{"formula": "CsNBr", "sg": "#164", "xc": "r2SCAN+rVV10", "electric field gradient Vzz at Cs [×10²¹ V/m²]": -1.92, "asymmetry parameter η of the Cs EFG tensor": 0.00, "absolute value of the nuclear quadrupole coupling constant of cesium [MHz]": 0.160, "highest-frequency Cs NQR line [MHz]": 0.034, "electric field gradient Vzz at N [×10²¹ V/m²]": -11.4, "asymmetry parameter η of the N EFG tensor": 0.00}
{"formula": "BaSrSn₄", "sg": "#216", "xc": "r2SCAN", "electric field gradient Vzz at Ba [×10²¹ V/m²]": 0.00, "electric field gradient Vzz at Sr [×10²¹ V/m²]": 0.00, "electric field gradient Vzz at Sn [×10²¹ V/m²]": 10.3, "asymmetry parameter η of the Sn EFG tensor": 0.00}
{"formula": "CsLiLa₂Se₄", "sg": "#63", "xc": "r2SCAN+rVV10", "electric field gradient Vzz at Cs [×10²¹ V/m²]": -3.17, "asymmetry parameter η of the Cs EFG tensor": 0.21, "absolute value of the nuclear quadrupole coupling constant of cesium [MHz]": 0.263, "highest-frequency Cs NQR line [MHz]": 0.056, "electric field gradient Vzz at Li [×10²¹ V/m²]": -0.063, "asymmetry parameter η of the Li EFG tensor": 0.27}
{"formula": "Ti₂Mo₃Si₄", "sg": "#14", "xc": "r2SCAN", "electric field gradient Vzz at Ti [×10²¹ V/m²]": 0.86, "asymmetry parameter η of the Ti EFG tensor": 0.32, "absolute value of the nuclear quadrupole coupling constant of titanium [MHz]": 5.11, "highest-frequency Ti NQR line [MHz]": 1.08}